{"formula": "AgZnF₅", "sg": "C2/c, #15", "xc": "DFT-r2SCAN", "effective mass of holes at 3° to the c-axis [m_e]": 1.0, "b-axis hole effective mass [m_e]": 1.7, "hole effective mass at 3° from the normal to the bc plane [m_e]": 7.9}
{"formula": "Ni₂PdZn₃", "sg": "P4/mmm, #123", "xc": "DFT-r2SCAN", "number of 3d electrons per nickel atom in filled states": 9.1, "DOS-weighted average of E − EF over occupied Ni 3d states [eV]": -1.84, "number of 4d electrons per palladium atom in filled states": 9.6, "DOS-weighted average of E − EF over occupied Pd 4d states [eV]": -3.31, "number of 3d electrons per zinc atom in filled states": 10, "DOS-weighted average of E − EF over occupied Zn 3d states [eV]": -7.46}